DFT results

intermetallic RuOs in C2/m by r²SCAN (remark: doubtful: it includes the strain energy of another functional's geometry) => alloy formation energy referenced to the P63/mmc phases of osmium and ruthenium -10.86 meV per atom